| Formula | Symmetry | Method | Volume per atom [Å^3/atom] |
|---|---|---|---|
| HfZr4S3Se7 | #156 | rVV10 | 25.1 |
| Ga3Al5As4Bi4 | #160 | DFT-r2SCAN | 27.3 |